Relaxed structures from a DFT study of Ta on Hf's site next to a vacancy of O in HfZrO4 (Pc)

They can include metastable forms and reference structures, such as a clean host or a free molecule. Learned potentials proposed many of the starting structures, and made any amorphous part.

A periodic cell (Hf23O95TaZr24, net moment 1 μB), relaxed in DD-r2SCAN (20.5% exact exchange):
143
Lattice="-5.2573 -10.0683 5.0593 -5.2122 5.0342 -10.1186 5.2723 -5.0342 -10.1186" pbc="T T T"
Zr -0.116 -1.177 -17.708
O -1.329 -4.845 -16.424
O -1.347 0.175 -16.429
O -0.681 -2.239 -15.914
Ta 0.249 -3.923 -15.26
Hf -2.406 -6.201 -15.175
Hf -2.387 -1.188 -15.17
O -1.148 -4.834 -13.959
O -3.785 -5.215 -13.914
O -3.778 -0.196 -13.906
O -1.151 0.171 -13.914
O -4.517 -7.899 -13.357
O -1.9 -7.184 -13.359
O -4.518 -2.87 -13.363
O 0.741 -2.873 -13.41
O -1.893 -2.16 -13.359
Zr -0.127 -6.204 -12.673
Zr 2.493 -3.846 -12.676
Zr -2.741 -8.887 -12.638
Zr -5.366 -6.21 -12.639
Zr -2.739 -3.85 -12.646
Zr -0.107 -1.206 -12.647
Zr -2.733 1.172 -12.638
O -3.983 -10.288 -11.365
O -1.369 -9.885 -11.366
O -3.989 -5.222 -11.372
O 1.258 -5.223 -11.417
O -1.364 -4.848 -11.393
O 3.875 -4.838 -11.38
O -1.368 0.183 -11.369
O -3.989 -0.192 -11.334
O 1.929 -2.848 -10.853
O -3.307 -7.898 -10.822
O -5.928 -7.221 -10.824
O -0.685 -7.214 -10.846
O -3.305 -2.852 -10.827
O -5.935 -2.189 -10.828
O -0.692 -2.185 -10.828
O -3.303 2.183 -10.845
Hf -2.418 -11.236 -10.102
Hf -5.04 -8.904 -10.111
Hf 0.2 -8.891 -10.114
Hf -2.417 -6.206 -10.126
Hf 2.822 -6.196 -10.133
Hf -5.038 -3.86 -10.105
Hf 0.205 -3.867 -10.128
Hf -2.416 -1.167 -10.098
Hf -5.042 1.187 -10.108
O -3.791 -10.251 -8.851
O -1.178 -9.891 -8.86
O -3.802 -5.23 -8.857
O 1.438 -5.219 -8.877
O -1.181 -4.853 -8.871
O 4.057 -4.845 -8.859
O -1.181 0.184 -8.852
O -6.421 -4.851 -8.849
O -3.8 -0.209 -8.754
O -6.41 0.201 -8.844
O -4.503 2.236 -8.389
O -1.892 -12.225 -8.302
O -4.532 -7.908 -8.302
O 0.712 -7.904 -8.302
O -7.145 -7.206 -8.308
O -1.905 -7.2 -8.316
O 3.329 -7.191 -8.323
O -4.531 -2.869 -8.312
O 0.717 -2.873 -8.319
O -1.893 -2.18 -8.319
O -7.145 -2.14 -8.281
Zr -0.125 -11.241 -7.577
Zr -2.758 -8.885 -7.577
Zr 2.497 -8.879 -7.583
Zr -5.379 -6.217 -7.574
Zr -0.139 -6.211 -7.587
Zr -2.768 -3.857 -7.601
Zr 2.485 -3.857 -7.586
Zr -7.987 -3.845 -7.578
Zr -0.146 -1.185 -7.585
Zr -5.347 -1.136 -7.542
Zr -2.803 1.201 -7.53
O -4.003 -10.257 -6.312
O 1.251 -10.253 -6.313
O -1.378 -9.876 -6.315
O -9.247 -5.218 -6.309
O -4.003 -5.208 -6.311
O 1.243 -5.228 -6.32
O -6.629 -4.849 -6.306
O -1.389 -4.843 -6.316
O -1.46 0.136 -6.313
O -0.697 -12.237 -5.761
O -3.326 -7.882 -5.768
O 1.917 -7.891 -5.764
O -5.945 -7.212 -5.753
O -0.703 -7.213 -5.769
O 1.924 -2.856 -5.773
O -8.567 -2.849 -5.768
O -3.36 -2.792 -5.826
O -0.689 -2.202 -5.762
O -5.945 -2.179 -5.75
O -3.331 2.111 -5.697
Hf 0.185 -13.925 -5.054
Hf -2.437 -11.238 -5.057
Hf -5.063 -8.906 -5.051
Hf 0.186 -8.897 -5.054
Hf -2.434 -6.204 -5.053
Hf -5.063 -3.862 -5.057
Hf 0.198 -3.879 -5.052
Hf -7.687 -6.209 -5.04
Hf -2.409 -1.211 -5.023
O -3.823 -0.164 -3.893
O -3.817 -10.255 -3.792
O -1.199 -9.879 -3.795
O -9.058 -5.19 -3.796
O -3.815 -5.213 -3.796
O -6.435 -4.833 -3.792
O -1.192 -4.849 -3.791
O -1.185 0.183 -3.791
O -4.529 -2.856 -3.262
O -1.926 -12.233 -3.25
O -4.548 -7.904 -3.244
O -7.184 -7.165 -3.222
O -1.924 -7.195 -3.243
O 0.703 -2.875 -3.25
O -1.922 -2.163 -3.227
Zr -2.777 -8.886 -2.518
Zr -5.401 -6.214 -2.525
Zr -0.149 -6.216 -2.511
Zr -2.774 -3.868 -2.508
Zr -0.134 -1.177 -2.517
O -4.047 -10.247 -1.25
O -1.411 -9.888 -1.25
O -4.027 -5.222 -1.25
O -1.401 -4.852 -1.246
O -3.342 -7.882 -0.697
O -5.987 -7.242 -0.721
O -3.339 -2.853 -0.707
O -0.721 -2.186 -0.722
Hf -2.451 -11.244 0.01
Hf -5.073 -8.896 0.014
Hf -2.442 -6.207 0.024
O -3.823 -10.252 1.268
O -3.825 -5.209 1.267
O -4.554 -7.901 1.807

A periodic cell (Hf23O95TaZr24, charge +3), relaxed in r2SCAN:
143
Lattice="-5.2808 -10.1022 5.078 -5.2348 5.0511 -10.1561 5.2962 -5.0511 -10.1561" pbc="T T T"
Zr -0.101 -1.16 -17.805
O -1.356 0.096 -16.469
O -0.698 -2.408 -15.989
Hf -2.45 -1.164 -15.202
Ta 0.332 -3.732 -15.104
Hf -2.578 -6.423 -15.05
O -1.135 -4.861 -14.338
O -1.167 0.185 -13.955
O -3.815 -5.185 -13.93
O -3.788 -0.192 -13.945
O -4.43 -7.838 -13.53
O -4.538 -2.831 -13.451
O 0.755 -2.874 -13.403
O -1.852 -2.181 -13.443
O -1.878 -7.2 -13.317
Zr -2.766 -8.956 -12.664
Zr -5.404 -6.232 -12.691
Zr -0.071 -6.204 -12.729
Zr 2.601 -3.857 -12.653
Zr -2.783 -3.802 -12.68
Zr -2.759 1.198 -12.661
Zr -0.119 -1.113 -12.646
O -1.346 -4.841 -11.545
O -4.01 -10.312 -11.402
O -1.362 -9.897 -11.407
O -4.004 -5.251 -11.416
O 1.284 -5.228 -11.432
O 3.915 -4.873 -11.394
O -4.019 -0.179 -11.37
O -1.362 0.193 -11.4
O -3.32 -7.926 -10.865
O -5.965 -7.288 -10.9
O -0.654 -7.206 -10.892
O -3.334 -2.848 -10.902
O 1.969 -2.847 -10.868
O -5.964 -2.21 -10.857
O -0.685 -2.181 -10.874
O -3.335 2.178 -10.834
Hf 0.189 -8.92 -10.191
Hf -2.409 -6.222 -10.209
Hf 2.833 -6.224 -10.158
Hf -5.075 -3.92 -10.181
Hf 0.229 -3.855 -10.17
Hf -2.381 -11.231 -10.122
Hf -5.057 -8.93 -10.13
Hf -2.429 -1.167 -10.137
Hf -5.072 1.174 -10.083
O -3.803 -10.298 -8.868
O -1.165 -9.903 -8.885
O -3.799 -5.268 -8.903
O 1.449 -5.236 -8.888
O -6.431 -4.892 -8.895
O -1.187 -4.848 -8.945
O 4.087 -4.829 -8.872
O -1.188 0.208 -8.866
O -3.805 -0.213 -8.831
O -6.455 0.21 -8.621
O 0.717 -7.911 -8.361
O -1.899 -7.212 -8.372
O -4.527 -2.925 -8.41
O -7.149 -2.211 -8.353
O -1.91 -2.185 -8.363
O -1.878 -12.262 -8.333
O -4.544 -7.947 -8.328
O -7.174 -7.225 -8.329
O 3.357 -7.186 -8.349
O 0.723 -2.882 -8.341
O -4.527 2.207 -8.339
Zr 2.391 -8.821 -7.671
Zr -2.758 -3.891 -7.652
Zr -0.093 -11.285 -7.607
Zr -2.744 -8.896 -7.605
Zr -5.378 -6.24 -7.602
Zr -0.16 -6.191 -7.624
Zr -8.023 -3.917 -7.643
Zr 2.498 -3.869 -7.602
Zr -5.352 -1.32 -7.614
Zr -0.153 -1.191 -7.609
Zr -2.789 1.207 -7.597
O -3.993 -10.271 -6.318
O 1.419 -10.317 -6.328
O -1.324 -9.902 -6.336
O -9.271 -5.28 -6.336
O -4.017 -5.187 -6.333
O 1.235 -5.249 -6.323
O -6.635 -4.84 -6.332
O -1.399 -4.85 -6.334
O -4.382 0.052 -6.323
O -1.514 0.138 -6.305
O -3.474 -2.7 -5.93
O -0.675 -12.287 -5.802
O -3.336 -7.886 -5.797
O 1.947 -7.918 -5.819
O -5.974 -7.231 -5.771
O -0.699 -7.235 -5.798
O -8.612 -2.949 -5.825
O 1.922 -2.873 -5.788
O -0.725 -2.22 -5.771
O -6.094 -2.069 -5.802
O -3.325 2.209 -5.695
Hf 0.182 -14.004 -5.095
Hf -2.422 -11.257 -5.069
Hf -5.068 -8.917 -5.055
Hf 0.201 -8.916 -5.078
Hf -7.707 -6.228 -5.076
Hf -2.439 -6.226 -5.059
Hf 0.194 -3.891 -5.06
Hf -5.09 -3.85 -5.092
Hf -2.415 -1.236 -5.007
O -3.826 -10.29 -3.802
O -1.191 -9.897 -3.808
O -9.12 -5.232 -3.803
O -3.847 -5.194 -3.835
O -1.197 -4.854 -3.765
O -6.48 -4.826 -3.808
O -3.787 -0.122 -3.825
O -1.161 0.175 -3.777
O -1.915 -12.279 -3.271
O -4.562 -7.917 -3.268
O 0.711 -2.893 -3.26
O -4.532 -2.83 -3.313
O -7.217 -7.202 -3.241
O -1.948 -7.203 -3.244
O -1.923 -2.188 -3.245
Zr -2.793 -8.915 -2.528
Zr -5.418 -6.231 -2.55
Zr -0.16 -6.229 -2.487
Zr -2.777 -3.899 -2.496
Zr -0.119 -1.212 -2.516
O -4.088 -10.278 -1.252
O -1.425 -9.938 -1.256
O -4.051 -5.235 -1.274
O -1.422 -4.864 -1.142
O -3.363 -7.909 -0.704
O -5.999 -7.255 -0.732
O -3.356 -2.857 -0.707
O -0.72 -2.204 -0.687
Hf -2.465 -11.299 0.007
Hf -5.109 -8.926 0.012
Hf -2.475 -6.268 0.046
O -3.838 -10.311 1.261
O -3.863 -5.22 1.252
O -4.553 -7.927 1.8

A periodic cell (Hf23O95TaZr24, charge +1), relaxed in r2SCAN:
143
Lattice="-5.2808 -10.1022 5.078 -5.2348 5.0511 -10.1561 5.2962 -5.0511 -10.1561" pbc="T T T"
Zr -0.099 -1.156 -17.803
O -1.295 -4.814 -16.464
O -1.356 0.149 -16.49
O -0.642 -2.249 -15.919
Ta 0.179 -3.875 -15.287
Hf -2.414 -6.219 -15.235
Hf -2.428 -1.169 -15.214
O -3.783 -5.227 -13.965
O -1.126 -4.827 -14.005
O -1.159 0.181 -13.963
O -3.791 -0.194 -13.946
O 0.715 -2.909 -13.468
O -4.536 -7.93 -13.413
O -1.911 -7.194 -13.416
O -4.542 -2.876 -13.415
O -1.907 -2.161 -13.409
Zr -2.751 -8.911 -12.688
Zr -5.39 -6.232 -12.69
Zr -0.121 -6.236 -12.719
Zr -2.757 -3.851 -12.68
Zr 2.509 -3.873 -12.735
Zr -0.114 -1.199 -12.691
Zr -2.744 1.187 -12.671
O 1.266 -5.244 -11.471
O -4.005 -10.323 -11.408
O -1.38 -9.922 -11.41
O -4.014 -5.241 -11.412
O -1.373 -4.866 -11.434
O 3.889 -4.856 -11.42
O -4.012 -0.19 -11.357
O -1.374 0.183 -11.404
O -3.321 -7.924 -10.865
O -5.96 -7.257 -10.869
O -0.687 -7.245 -10.891
O -3.327 -2.856 -10.864
O 1.935 -2.853 -10.911
O -5.968 -2.201 -10.859
O -0.699 -2.196 -10.87
O -3.32 2.196 -10.855
Hf -5.062 -8.935 -10.151
Hf 0.198 -8.924 -10.156
Hf -2.426 -6.229 -10.167
Hf 2.837 -6.219 -10.168
Hf 0.209 -3.881 -10.175
Hf -2.432 -11.277 -10.15
Hf -5.066 -3.881 -10.149
Hf -2.425 -1.173 -10.133
Hf -5.065 1.19 -10.129
O -3.812 -10.3 -8.884
O -1.186 -9.93 -8.899
O -3.814 -5.253 -8.892
O 1.45 -5.239 -8.911
O -6.448 -4.865 -8.885
O -1.181 -4.867 -8.905
O 4.081 -4.849 -8.898
O -6.441 0.197 -8.868
O -1.179 0.195 -8.878
O -3.805 -0.214 -8.762
O -1.912 -7.227 -8.352
O 0.722 -2.883 -8.358
O -1.901 -2.187 -8.353
O -1.913 -12.28 -8.348
O -4.554 -7.938 -8.339
O 0.716 -7.934 -8.334
O -7.182 -7.222 -8.331
O 3.351 -7.205 -8.33
O -4.559 -2.888 -8.349
O -7.183 -2.141 -8.301
O -4.545 2.198 -8.35
Zr -0.128 -11.278 -7.609
Zr -2.771 -8.917 -7.612
Zr 2.495 -8.904 -7.622
Zr -5.394 -6.235 -7.608
Zr -0.142 -6.23 -7.618
Zr -8.023 -3.864 -7.615
Zr -2.774 -3.873 -7.637
Zr 2.497 -3.868 -7.615
Zr -5.38 -1.166 -7.59
Zr -0.143 -1.193 -7.618
Zr -2.779 1.212 -7.572
O -4.025 -10.289 -6.333
O 1.268 -10.286 -6.338
O -1.384 -9.91 -6.339
O -9.281 -5.227 -6.329
O -4.019 -5.217 -6.332
O 1.242 -5.247 -6.333
O -1.399 -4.856 -6.334
O -6.649 -4.845 -6.33
O -1.494 0.121 -6.326
O -3.385 -2.772 -5.864
O -0.699 -12.28 -5.788
O -3.34 -7.903 -5.794
O 1.945 -7.909 -5.785
O -5.971 -7.234 -5.778
O -0.701 -7.24 -5.787
O -8.594 -2.85 -5.783
O 1.934 -2.869 -5.79
O -5.95 -2.152 -5.762
O -0.685 -2.218 -5.778
O -3.392 2.117 -5.724
Hf 0.187 -13.962 -5.081
Hf -2.449 -11.276 -5.082
Hf -5.079 -8.93 -5.073
Hf 0.193 -8.925 -5.073
Hf -7.708 -6.216 -5.073
Hf -2.441 -6.228 -5.073
Hf -5.079 -3.87 -5.082
Hf 0.198 -3.895 -5.066
Hf -2.393 -1.238 -5.022
O -3.859 -0.168 -3.96
O -3.828 -10.29 -3.807
O -1.194 -9.911 -3.812
O -9.101 -5.225 -3.809
O -3.831 -5.23 -3.815
O -1.194 -4.863 -3.797
O -6.462 -4.84 -3.81
O -1.184 0.179 -3.799
O -1.937 -12.275 -3.27
O -4.572 -7.929 -3.26
O -4.545 -2.87 -3.276
O 0.703 -2.888 -3.25
O -7.223 -7.186 -3.247
O -1.939 -7.215 -3.25
O -1.927 -2.172 -3.226
Zr -2.79 -8.917 -2.53
Zr -5.424 -6.231 -2.544
Zr -0.153 -6.237 -2.51
Zr -2.785 -3.892 -2.514
Zr -0.123 -1.181 -2.516
O -4.078 -10.281 -1.25
O -1.426 -9.926 -1.254
O -4.051 -5.244 -1.254
O -1.411 -4.865 -1.236
O -3.365 -7.907 -0.693
O -6.038 -7.289 -0.743
O -3.351 -2.864 -0.7
O -0.712 -2.188 -0.694
Hf -2.464 -11.285 0.007
Hf -5.097 -8.924 0.015
Hf -2.458 -6.229 0.021
O -3.839 -10.293 1.274
O -3.847 -5.233 1.268
O -4.58 -7.93 1.813

A periodic cell (Hf23O95TaZr24, net moment 1 μB), relaxed in r2SCAN:
143
Lattice="-5.2808 -10.1022 5.078 -5.2348 5.0511 -10.1561 5.2962 -5.0511 -10.1561" pbc="T T T"
Zr -0.111 -1.174 -17.783
O -1.33 -4.857 -16.476
O -1.354 0.17 -16.487
O -0.674 -2.256 -15.964
Ta 0.244 -3.931 -15.322
Hf -2.415 -6.224 -15.232
Hf -2.399 -1.19 -15.227
O -3.795 -5.234 -13.964
O -1.144 -4.845 -14.012
O -3.79 -0.199 -13.959
O -1.15 0.174 -13.965
O 0.739 -2.886 -13.468
O -4.54 -7.927 -13.407
O -1.915 -7.202 -13.406
O -4.54 -2.881 -13.414
O -1.904 -2.165 -13.411
Zr -2.751 -8.916 -12.687
Zr -5.388 -6.23 -12.688
Zr -0.126 -6.226 -12.724
Zr -2.75 -3.861 -12.693
Zr 2.504 -3.861 -12.73
Zr -0.106 -1.21 -12.695
Zr -2.744 1.176 -12.687
O 1.263 -5.243 -11.46
O -4.002 -10.325 -11.403
O -1.378 -9.918 -11.405
O -4.009 -5.24 -11.41
O -1.372 -4.865 -11.433
O 3.889 -4.852 -11.419
O -4.009 -0.194 -11.372
O -1.377 0.185 -11.408
O -3.321 -7.923 -10.859
O -5.954 -7.25 -10.863
O -0.688 -7.241 -10.883
O -3.319 -2.859 -10.865
O 1.937 -2.854 -10.896
O -5.961 -2.2 -10.866
O -0.695 -2.196 -10.868
O -3.318 2.194 -10.885
Hf -5.06 -8.935 -10.15
Hf 0.202 -8.922 -10.155
Hf -2.426 -6.228 -10.166
Hf 2.836 -6.217 -10.174
Hf 0.208 -3.881 -10.17
Hf -2.425 -11.273 -10.141
Hf -5.058 -3.871 -10.142
Hf -2.424 -1.17 -10.137
Hf -5.063 1.193 -10.148
O -3.803 -10.289 -8.883
O -1.179 -9.922 -8.894
O -3.814 -5.253 -8.889
O 1.449 -5.239 -8.911
O -6.445 -4.865 -8.882
O -1.182 -4.867 -8.905
O 4.079 -4.856 -8.894
O -6.435 0.21 -8.875
O -1.178 0.184 -8.886
O -3.81 -0.214 -8.786
O 0.719 -2.885 -8.353
O -1.903 -2.186 -8.35
O -4.529 2.248 -8.427
O -1.905 -12.263 -8.331
O -4.556 -7.938 -8.333
O 0.713 -7.934 -8.332
O -7.18 -7.228 -8.34
O -1.917 -7.223 -8.348
O 3.34 -7.209 -8.349
O -4.551 -2.882 -8.343
O -7.179 -2.143 -8.307
Zr -0.123 -11.279 -7.608
Zr -2.769 -8.915 -7.607
Zr 2.509 -8.908 -7.616
Zr -5.401 -6.237 -7.604
Zr -0.138 -6.232 -7.618
Zr -8.02 -3.858 -7.61
Zr -2.78 -3.87 -7.632
Zr 2.497 -3.87 -7.617
Zr -0.145 -1.188 -7.617
Zr -5.362 -1.133 -7.567
Zr -2.82 1.204 -7.553
O -4.024 -10.291 -6.331
O 1.258 -10.288 -6.333
O -1.386 -9.909 -6.335
O -9.292 -5.236 -6.33
O -4.023 -5.228 -6.332
O 1.246 -5.247 -6.341
O -6.661 -4.863 -6.326
O -1.398 -4.86 -6.337
O -1.464 0.137 -6.332
O -0.698 -12.279 -5.78
O -3.34 -7.906 -5.787
O 1.931 -7.915 -5.784
O -5.971 -7.239 -5.773
O -0.704 -7.24 -5.788
O -8.603 -2.857 -5.787
O 1.933 -2.864 -5.793
O -3.374 -2.804 -5.842
O -5.968 -2.184 -5.758
O -0.692 -2.214 -5.784
O -3.353 2.117 -5.711
Hf 0.187 -13.971 -5.078
Hf -2.446 -11.276 -5.079
Hf -5.085 -8.936 -5.071
Hf 0.189 -8.926 -5.075
Hf -7.72 -6.231 -5.06
Hf -2.443 -6.225 -5.075
Hf -5.084 -3.876 -5.078
Hf 0.198 -3.893 -5.075
Hf -2.417 -1.216 -5.048
O -3.846 -0.164 -3.918
O -3.827 -10.291 -3.806
O -1.197 -9.91 -3.809
O -9.095 -5.207 -3.811
O -3.828 -5.235 -3.81
O -1.193 -4.862 -3.804
O -6.46 -4.845 -3.805
O -1.188 0.188 -3.805
O -1.938 -12.272 -3.263
O -4.572 -7.934 -3.255
O -1.936 -7.217 -3.255
O -4.555 -2.872 -3.27
O 0.701 -2.887 -3.263
O -7.221 -7.187 -3.236
O -1.94 -2.165 -3.237
Zr -2.787 -8.916 -2.53
Zr -5.426 -6.236 -2.538
Zr -0.149 -6.237 -2.522
Zr -2.785 -3.882 -2.519
Zr -0.135 -1.18 -2.529
O -4.067 -10.283 -1.252
O -1.421 -9.922 -1.251
O -4.049 -5.242 -1.251
O -1.411 -4.869 -1.246
O -3.357 -7.906 -0.695
O -6.017 -7.271 -0.722
O -3.353 -2.862 -0.704
O -0.726 -2.196 -0.724
Hf -2.461 -11.282 0.006
Hf -5.094 -8.927 0.011
Hf -2.45 -6.229 0.025
O -3.837 -10.289 1.272
O -3.839 -5.23 1.272
O -4.578 -7.93 1.814
